PBEsol predicts that m-ZrO2 (space group P21/c) with substitutional Sc at 3.12% of cation sites and Cl at 1.56% of anion sites (fully relaxed Zr31ScO63Cl supercell, one special quasi-random structure) (remark: not checked against measurements) has a mean high-frequency relative permittivity of 5.35.

r2SCAN+rVV10 gives Pca2₁ Hf0.5Zr0.5O2 with 6.25% Si on the cation sites (fully relaxed Hf15Zr15Si2O64 supercell, one special quasi-random structure) (remark: not checked against measurements) a mean high-frequency relative permittivity of 4.77.

PBEsol predicts that t-phase HfO2 (space group P42/nmc) with 6.25 cation% Ce (+2% biaxial strain relative to the polar phase's (111) plane, lowest-energy orientation for this phase, one Hf30Ce2O64 SQS cell) (remark: not checked against measurements; the tetragonal cell is distorted, and is tetragonal only on average) has a mean high-frequency relative permittivity of 5.30.

PBEsol gives t-HfO2:Fe (P42/nmc) with 18.8% Fe on the cation sublattice and 4.69% charge-compensating V_O on the O sublattice (fully relaxed Hf26Fe6O61 supercell, one special quasi-random structure) (remark: not checked against measurements; the tetragonal cell is distorted, and is tetragonal only on average; the gap is narrow, which makes responses unsure) a mean high-frequency relative permittivity of 5.62.

r²SCAN gives monoclinic (P21/c) ZrO2 with Y on 12.5% of the cation sites, Ti on 6.25% of the cation sites and compensating vacancies on 3.12% of the O sites (stress-free, one quasi-random Zr26Y4Ti2O62 cell) (remark: not checked against measurements) a mean high-frequency relative permittivity of 4.74.

r²SCAN predicts that polar orthorhombic (Pca2_1) HfO2, Gd on 6.25% of cation sites, Sc on 6.25% of cation sites, compensating O vacancies on 3.12% of O sites (fully relaxed Hf28Gd2Sc2O62 supercell, one special quasi-random structure) (remark: not checked against measurements) has a mean high-frequency relative permittivity of 4.62.

PBEsol predicts that HfO2:Be (Pca2₁, 9.38% cation-site substitution, 4.69% of O sites vacant for charge balance) (fully relaxed Hf29Be3O61 supercell, one special quasi-random structure) (remark: not checked against measurements; the polar phase is strongly distorted; a more distorted form of the stress-free polar phase is lower) has a mean high-frequency relative permittivity of 4.89.

r²SCAN predicts that t-HfO2:Gd (P42/nmc) with 12.5% Gd on the cation sublattice and 3.12% charge-compensating V_O on the O sublattice (fully relaxed Hf28Gd4O62 supercell, one special quasi-random structure) (remark: not checked against measurements; the tetragonal cell is distorted, and is tetragonal only on average; the cell is held, and may deform if free) has a mean high-frequency relative permittivity of 4.63.

r²SCAN predicts that polar orthorhombic (Pca21) Hf0.5Zr0.5O2 with Sc on 6.25% of the cation sites and W on 3.12% of the cation sites (stress-free, one quasi-random Zr15Hf14Sc2WO64 cell) (remark: not checked against measurements) has a mean high-frequency relative permittivity of 4.94.

PBEsol predicts that polar Pca2₁ Hf0.5Zr0.5O2 with cation-site fractions of 12.5% Sc and 12.5% Ta (fully relaxed Hf12Zr12Sc4Ta4O64 supercell, one special quasi-random structure) (remark: not checked against measurements) has a mean high-frequency relative permittivity of 5.43.

r2SCAN+rVV10 predicts that t-phase ZrO2 (space group P42/nmc) with 6.25 cation% Ce (fully relaxed Zr30Ce2O64 supercell, one special quasi-random structure) (remark: not checked against measurements) has a mean high-frequency relative permittivity of 5.23.

r²SCAN predicts that tetragonal (P42/nmc) ZrO2 doped with Ge on 6.25% of the cation sites, plus uncompensated vacancies on 1.56% of the O sites (fully relaxed Zr30Ge2O63 supercell, one special quasi-random structure) (remark: not checked against measurements) has a mean high-frequency relative permittivity of 5.08.

LDA predicts that m-ZrO2 (space group P21/c) with substitutional Ta at 3.12% of cation sites and N at 1.56% of anion sites (fully relaxed Zr31TaO63N supercell, one special quasi-random structure) (remark: not checked against measurements) has a mean high-frequency relative permittivity of 5.39.

r2SCAN+rVV10 predicts that tetragonal (P42/nmc) ZrO2 with Y on 3.12% of the cation sites and V on 3.12% of the cation sites (stress-free, one quasi-random Zr30YVO64 cell) (remark: not checked against measurements) has a mean high-frequency relative permittivity of 5.12.

LDA predicts that tetragonal (P42/nmc) HfO2 with Ti on 6.25% of the cation sites (stress-free, one quasi-random Hf30Ti2O64 cell) (remark: not checked against measurements; the tetragonal cell is distorted, and is tetragonal only on average; the cell is held, and may deform if free) has a mean high-frequency relative permittivity of 5.28.

r²SCAN predicts that t-ZrO2:Yb (P42/nmc) with 18.8% Yb on the cation sublattice and 4.69% charge-compensating V_O on the O sublattice (fully relaxed Zr26Yb6O61 supercell, one special quasi-random structure) (remark: not checked against measurements; the tetragonal cell is distorted, and is tetragonal only on average; nearer to cubic than to tetragonal) has a mean high-frequency relative permittivity of 4.84.

LDA gives tetragonal (P42/nmc) ZrO2 with Sn on 3.12% of the cation sites and uncompensated vacancies on 1.56% of the O sites (stress-free, one quasi-random Zr31SnO63 cell) (remark: not checked against measurements) a mean high-frequency relative permittivity of 5.69.

HSE06 predicts that polar Pca2₁ ZrO2 with cation-site fractions of 3.12% Lu and 3.12% Ta (fully relaxed Zr30LuTaO64 supercell, one special quasi-random structure) (remark: not checked against measurements) has a mean high-frequency relative permittivity of 4.68.

PBEsol gives 12.5 cat.% Ce-doped tetragonal ZrO2 (P42/nmc), dopants filling adjacent cation planes in turn normal to the polar-phase c axis (fully relaxed Zr28Ce4O64 supercell) (remark: not checked against measurements) a mean high-frequency relative permittivity of 5.89.

LDA predicts that t-HfO2:Lu (P42/nmc) with 12.5% Lu on the cation sublattice and 3.12% charge-compensating V_O on the O sublattice (fully relaxed Hf28Lu4O62 supercell, one special quasi-random structure) (remark: not checked against measurements) has a mean high-frequency relative permittivity of 5.10.

PBEsol gives t-Hf0.5Zr0.5O2:Al (P42/nmc) with 6.25% Al on the cation sublattice and 1.56% charge-compensating V_O on the O sublattice (0% biaxial strain relative to the polar phase's (001) plane, lowest-energy orientation for this phase, one Hf15Zr15Al2O63 SQS cell) (remark: not checked against measurements; the tetragonal cell is distorted, and is tetragonal only on average) a mean high-frequency relative permittivity of 5.13.

PBEsol predicts that tetragonal (P42/nmc) ZrO2 with Mo on 12.5% of the cation sites and compensating vacancies on 6.25% of the cation sites (stress-free, one quasi-random Zr26Mo4O64 cell) (remark: not checked against measurements; the tetragonal cell is distorted, and is tetragonal only on average) has a mean high-frequency relative permittivity of 5.69.

PBEsol predicts that tetragonal (P42/nmc) HfO2 with Sn on 6.25% of the cation sites (clamped to the polar phase's (111) plane at -2% biaxial strain, in its own lowest orientation, one quasi-random Hf30Sn2O64 cell) (remark: not checked against measurements; the tetragonal cell is distorted, and is tetragonal only on average) has a mean high-frequency relative permittivity of 5.01.

PBEsol predicts that Cd-doped monoclinic HfO2 (P21/c) with Cd on 9.38% of cation sites and charge-compensating vacancies on 4.69% of O sites (fully relaxed Hf29Cd3O61 supercell, one special quasi-random structure) (remark: not checked against measurements) has a mean high-frequency relative permittivity of 4.89.